Within PBEsol, CsAgCdTe2 in I-4m2 (remark: doubtful) is found to have a mean electronic relative permittivity of 7.569 and a long-wavelength refractive index (mean over directions) of 2.751.
the CaNiGa2(001) surface in Cmcm (slab thickness = 13.8 Å) was studied in r²SCAN, where its surface energy equals 1.26 J/m2.
Within PBEsol, the DyPd2Sn(110) surface in Fm-3m (slab thickness = 9.5 Å) is found to have a density of states within about 0.2 eV of the Fermi level of 2.222 states/eV per atom and a largest spin moment on one atom of 4.685 μB.
Within PBEsol, a (010) film of LaYIrGa (thickness ≈ 10 Å, indices referred to the ordered cell, In substituted for the outermost Ga) is found to have a mean distance to the nearest neighbour of 2.719 Å, a height between the outermost atoms of 9.054 Å and a distance from a replaced site to the nearest atom of the rest of the film of 2.707 Å.
Within r²SCAN, the NiAuAgIn2(11-20) surface in P3m1 (slab thickness = 6.6 Å) is found to have a density of states within about 0.2 eV of the Fermi level of 0.601 states/eV per atom.
A S substitutional on N (SN) (site 2 of 4) in MgAl6HfN8 in C2/m (1-in-16 replacement) was studied in HSE06, where its computed widest gap near the Fermi level equals 1.949 eV and its computed gap between filled and empty levels equals 0.000 eV.
A neutral Br monovacancy (VBr) (site 1 of 2) in CsSnFBr2 in P-1 (30-atom supercell) was studied in PBEsol (remark: doubtful: it relaxed to a cell whose proportions differ from the given one's by over 8%), where its net spin moment of the cell equals 1 μB and its largest spin moment on one atom equals 0.054 μB.
Within vdW-DF, a Cr substitutional on Ge (CrGe) in Y5Ge3 in P63/mcm (1-in-12 replacement) (remark: doubtful: it includes the strain energy of another functional's geometry) is found to have a substitution energy of 3.44 eV.
the Mg2Ga(10-10) surface in P-62m (slab thickness = 13.4 Å) was studied in PET-OMAD-S (machine-learned potential), where its surface energy equals 0.76 J/m2.
Within HSE06, the CaLaZnIn(110) surface in F-43m (slab thickness = 5.3 Å) is found to have a density of states within about 0.2 eV of the Fermi level of 0.435 states/eV per atom.
Nb12Cu3Pb in Fm-3 was studied in optPBE-vdW (remark: doubtful: it includes the strain energy of another functional's geometry), where its energy of mixing from Nb3Cu and Nb3Pb in the Pm-3n structure equals 27.59 meV/atom.
A neutral Al vacancy in Fr2AlSb2 in C2/c (30-atom cell, from the pure elements) was studied in PET-MAD-S 1.6 (machine-learned potential), where its formation energy equals 1.55 eV.
Neutral Ir on the Cu site (IrCu) in Ti2MnIr2CuGa2 in P-4m2 (32-atom supercell) was studied in r²SCAN, where its density of states within about 0.4 eV of the Fermi level equals 0.338 states/eV per atom.
Within PBEsol+DMFT, a F substitutional on O (FO) (4-fold site) in La326 in I4/mmm (1-in-18 replacement) is found to have a largest lasting moment of a d shell in the paramagnet of 0.486 μB and a largest instantaneous moment of a d shell of 1.039 μB.
Within r2SCAN+rVV10, PtSCl2 in P-1 is found to have a formation energy of -0.53 eV/atom.
Within OFR2, a neutral H interstitial in Ba2Mg3Zn in R-3m (24-atom cell) is found to have a density of states within about 0.4 eV of the Fermi level of 0.838 states/eV per atom.
the MgGaAs(001) surface in C2 (slab thickness = 7.5 Å) was studied in PBEsol, where its surface energy equals 0.35 J/m2.
Within r²SCAN, the YScNi2Zn(100) surface in Imm2 (slab thickness = 10.3 Å) is found to have a work function of 3.63 eV.
Within r²SCAN, Co substituting for Rh in RhNiCu2 in I-4m2 (1 in 8) is found to have a density of states within about 0.4 eV of the Fermi level of 0.817 states/eV per atom, a spin polarisation near the Fermi level of -47.33 %, a net spin moment of the cell of 12.31 μB and a largest spin moment on one atom of 2.039 μB.
A neutral S monovacancy (VS) (site 2 of 3) in a sheet of Bi5SbS3Te6 (30-atom supercell) was studied in r²SCAN (remark: doubtful: the cells may differ in a second way, such as a distortion that only some of them made, so their differences needn't come from the stated change), where its ionization energy equals 5.13 eV.
A vanadium substitutional on Te in Fr4TeO5 in I4 (1-in-4 replacement) was studied in HSE06 (remark: doubtful: the cell's symmetry or starting geometry may have kept it from a lower structure), where its substitution energy equals -3.28 eV.
the V4MoIr5(101) surface in P4/mmm (slab thickness = 8.1 Å) was studied in HSE06, where its density of states within about 0.2 eV of the Fermi level equals 0.610 states/eV per atom.
A Mn substitutional on Ge (MnGe) in germanium disulfide in I-42d (1-in-10 replacement) was studied in SevenNet-l3i5 (machine-learned potential), where its substitution energy equals 0.62 eV.
Within r2SCAN+SOC, the La3NPBi(010) surface in P21/m (slab thickness = 6.5 Å) is found to have an ionization energy of 2.31 eV.
Au8Ag2InSn in C2/m was studied in rSCAN, where its computed band gap equals 0.00 eV.
LaMoO4 in I41/amd was studied in LDA, where its net magnetic moment equals 0.13 μB/atom.
Ti4Tl3InSn4 in Cm was studied in PET-OMat-S (machine-learned potential), where its shear modulus (Hill average) equals 20.06 GPa, its Young's modulus (Hill average) equals 53.92 GPa, its highest zone-centre vibration of the computed cell equals 206.0 cm⁻¹, its Poisson's ratio (Hill average) equals 0.344, its longitudinal speed of sound in a polycrystal equals 3.106 km/s and its transverse speed of sound in a polycrystal equals 1.515 km/s.
Within HSEsol, MgCdZn2Si2O8 in Pm is found to have a computed band gap of 3.98 eV.
Sc4PdCu2Ga in R-3m was studied in vdW-DF3-opt2, where its density of states within about 0.4 eV of the Fermi level equals 0.754 states/eV per atom.
O substituting for N in Ca2IrInN in P4/mmm (1 in 6) was studied in LDA (remark: doubtful: it includes the strain energy of another functional's geometry), where its substitution energy equals -1.45 eV.
An O substitutional on N (ON) in Zr3TiN in R-3m (1-in-7 replacement) was studied in PBEsol, where its substitution energy equals -1.99 eV.
Hf2ZrRu3Co3Al3 in Imm2 was studied in vdW-DF3-opt1, where its density of states within about 0.4 eV of the Fermi level equals 0.252 states/eV per atom and its energy of mixing from HfRuCoAl and ZrRuCoAl in the F-43m structure equals 0.415 meV/atom.